Computed values

the reaction SiCl2I2* → SiCl2I* + I* on Si-terminated Mo3Si(110)
functional: RPBE//rev-vdW-DF2
remark: not checked against measurements
reaction energy (each species adsorbed separately): -0.56 eV

a-HfO2 with a surface OH coverage of 6.7 per nm², reaction O-H* + HfCl4 → O-HfCl3* + HCl at a full inhibitor layer of butylphosphonic acid (bound by BuPO3H2 + OH* → PC4H10O3* + H2O; 3.3 per nm²), 1.19 nm² supercell
functional: optB88-vdW//r2SCAN+rVV10
remark: not checked against measurements; one patch of a glass that a learned potential made
reaction energy (from the separated reactants to the adsorbed products): -0.53 eV
reaction energy (from the separated reactants to the separated products): -0.72 eV

the reaction CH3NH2* → CH3* + NH2* on Mo(110)
functional: r2SCAN+rVV10//rev-vdW-DF2
remark: not checked against measurements
reaction energy (each species adsorbed separately): -1.36 eV

surface reaction cyclo[CH2CH2CH2CH2CH2CH](ads) → cyclo[CH2CH2CH2CH2CHCH](ads) + H(ads) on tetragonal WSi2(112) (Si termination)
functional: rev-vdW-DF2
remark: not checked against measurements
reaction energy (each species adsorbed separately): 0.23 eV

detachment of the C(CHCH3)CHCHCHCHCH ring from Ru(cyclo[C(CHCH3)CHCHCHCHCH])(CH2CHCHCH2)* on Ru(10-11), with the ring and Ru(CH2CHCHCH2) both remaining adsorbed
functional: optB88-vdW//rev-vdW-DF2
remark: this method puts whole depositions too far uphill; a bond is so stretched that an adsorbate may be little more than its pieces
reaction energy (each species adsorbed separately): -0.39 eV

hydroxylated rutile SnO2(110) at terminal and bridging OH coverages of 4.7 and 4.7 per nm², reaction O-H* + Sn(NMe2)4 → O-Sn(NMe2)3* + HNMe2 (first ligand exchange), 1.29 nm² surface cell
functional: r2SCAN+rVV10
remark: not checked against measurements; charge probably enters the slab's conduction band, so it's sensitive to the k-mesh and method; sensitive to the slab's thickness
reaction energy (from the separated reactants to the separated products, at the best site found): -1.32 eV

reaction Mo((CH3)3CN)2(N(CH3)2)(NH3)* → Mo((CH3)3CN)2(N(CH3)2)(NH2)* + H* on Mo/N-terminated β-Mo2N(001)
functional: optB88-vdW//rev-vdW-DF2
remark: this method puts whole depositions too far uphill; the program warned about an electronic state
reaction energy (each species adsorbed separately): -1.38 eV

clean GaN(0001) with N adatoms, strained by +3.0% in its plane, reaction 2 N (adatoms) → N2(g) (desorption of a group V dimer) at two adatoms in neighbouring hollows (bare N and bare N), not counting the cost of moving one adatom there from the 2×2 pattern, 1.11 nm² cell
functional: rev-vdW-DF2//r2SCAN+rVV10
remark: not checked against measurements; the surface rearranged as it relaxed
reaction energy (to the separated products): -0.61 eV

reaction CHOH* → CH* + OH* on Ru/Si-terminated CsCl-type RuSi(110)
functional: rev-vdW-DF2
remark: not checked against measurements
reaction energy (each species adsorbed separately): -0.50 eV

amorphous hydrogenated silicon carbonitride (a-SiCN:H) containing 39 at.% hydrogen (Si36N22C28H54 model), reaction Si-CH3 + HBr → Si-Br + CH4 of one molecule with one Si-CH3 bond, scission of a representative 1.86 Å bond, with 2 N and 2 C around the attacked silicon and 3 H and 1 Si around the leaving carbon, whose other bonds lie 110°, 111° and 112° from it
functional: r2SCAN on r2SCAN+rVV10 geometries
remark: the same calculation in r2SCAN+rVV10 missed its lab check on reaction energies; the glass is a bond-switching model
reaction energy (from the free gas and the empty glass, with the by-product removed to the gas, negative if favourable): -1.17 eV

clean germanium (100) surface with p(2×2) ordering of buckled dimers, reaction AsH3 → AsH2* + H*, 1.28 nm² supercell
functional: r2SCAN+rVV10
remark: not checked against measurements
reaction energy (from the separated reactants to the adsorbed products): -1.56 eV

vitreous HfSiO4, reaction Hf-O + H2O → Hf-OH + H-O of one molecule with one Hf-O bond, local geometry of one 2.01 Å bond selected for an energetically low transition state: target Hf linked to 6 O, outgoing O to 1 Si and 1 Hf at 103° relative to the reacting bond
functional: PBE0-D3(BJ) on r2SCAN+rVV10 geometries
remark: the same calculation in r2SCAN+rVV10 missed its lab check on reaction energies; a learned potential made the glass; other bonds change too; the search is unsure in glasses with a metal; the attacked bond doesn't fully break
reaction energy (from the free gas and the empty glass, negative if favourable): -1.33 eV

surface reaction SiH3CH3(a) → CH3(a) + SiH3(a) over Si-terminated IrSi(011) (axes b < a < c)
functional: rev-vdW-DF2
remark: not checked against measurements
reaction energy (each species adsorbed separately): -1.53 eV

SiFCH3(a) → CH3(a) + SiF(a) at the Si-terminated NiSi2(111) surface
functional: rev-vdW-DF2
remark: not checked against measurements
reaction energy (each species adsorbed separately): -0.11 eV

a-SiO2 with a surface OH coverage of 4.1 per nm², reaction O-H* + Mo(NMe2)4 → O-Mo(NMe2)3* + HNMe2 (Mo(NMe2)4 = tetrakis(dimethylamido)molybdenum) at a full inhibitor layer of (dimethylamino)trimethylsilane (bound by SiMe3(NMe2) + H* → SiC3H9* + C2H7N; 2.8 per nm²), less one molecule per cell,, 1.45 nm² supercell
functional: optB88-vdW//r2SCAN+rVV10
remark: not checked against measurements; its electronic state is in doubt; one patch of a glass that a learned potential made; the slab has a lower form
reaction energy (from the separated reactants to the adsorbed products): -1.21 eV

bare W(110), reaction AlMe3 → AlMe2* + Me* (AlMe3 = trimethylaluminium) at a full inhibitor layer of butanethiol (bound by BuSH → C4H9* + S* + ½ H2; 2.7 per nm²), less one molecule per cell,, 1.48 nm² cell
functional: r2SCAN+rVV10
remark: not checked against measurements
reaction energy (from the separated reactants to the adsorbed products): -2.28 eV